Simulation summary

With PBE+D3(BJ), we obtain for trigonal ordered In$_{0.75}$Ga$_{0.25}$Se (P3m1) ((0001) in-plane biaxial strain of -2%) a unit-cell parameter a of 3.883 angstrom, a c lattice constant of 16.79 angstrom, a density ρ of 5.529 g/cm^3, an average nearest-neighbor distance ⟨d$_{NN}$⟩ of 2.599 angstrom, a minimum first-shell coordination distance d$_{min}$ of In of 2.622 angstrom and a longest In–X distance (X = first-shell neighbor) of 2.784 angstrom.